HSE run on monoclinic InGaZnO4 [P2/m, #10], pair made of a missing indium atom and indium-site tungsten, Ga and Zn ordered in rows, charge +1, spin 1/2, on the In site with 6 O at a mean 2.19 Å and the In site with 6 O at a mean 2.19 Å, about C1 symmetry, nucleus: In with 6 O at 2.13 to 2.24 Å, 5.06 Å from the atom with the most spin (remark: the isotropic part lacks core polarization) finished: principal ¹¹⁵In hyperfine value (smallest in size) = -4.39 MHz, principal ¹¹⁵In hyperfine value (middle in size) = -5.04 MHz, principal ¹¹⁵In hyperfine value (largest in size) = -5.24 MHz
r²SCAN+rVV10 run on amorphous SiO2 surface carrying 4.1 × 10¹⁴ OH/cm², band of the O-H stretch of hydrogen-bonded OH bonded to Si (the highest in wavenumber of 3 such; one mode per cell) at the reacting site after the step O-H* + SiMe3(NMe2) → O-SiMe2(NMe2)* + CH4, 1.5 nm² per periodic cell (remark: not checked against measurements; one small patch, and a learned potential made the glass; noisy force constants; the product may have lower forms) finished: infrared intensity (per cell, field normal to the surface) = 14 km/mol